When TaO2 (P21/c) is calculated with DFT-r2SCAN, the compression modulus is 254 GPa.